C-type scandia, Nb on the Sc site, on the 8a site with 6 O neighbours at a mean 2.12 Å; HSE06; shortest Nb–O bond length, q = -2: 2.19 Å; distance of the Nb atom from the lattice site, charge -2: 0.28 Å